Simulation summary

[DD-r²SCANH] Al4As3In3P4 (R3m), at 1 GPa: theoretical smallest direct gap = 2.057 eV
[DFT-r2SCAN] CsSrH2F (P4/mmm): theoretical smallest direct gap = 3.178 eV
[mBEEF] KPdO6Br (P312): theoretical smallest direct gap = 1.958 eV
[GW (G0W0 from r²SCAN)] Cd2MgN4W (I-42m), on the lattice of MgZn2WN4: theoretical smallest direct gap = 3.893 eV
[r²SCAN+rVV10] Ge5Si3 (Pm), +2.4% biaxial strain in the (001) plane: theoretical smallest direct gap = 0.289 eV
[DFT-HSE06] magnesium monoxide (Fm-3m), +2% uniaxial strain along [001]: theoretical smallest direct gap = 6.426 eV [experimental value: unstrained MgO (Fm-3m): band gap 7.8 eV (direct)]
[r²SCAN-L] O8Si3Sn (P-4): theoretical smallest direct gap = 4.257 eV
[HISS] potassium trithiotellurite (Cc): theoretical smallest direct gap = 3.631 eV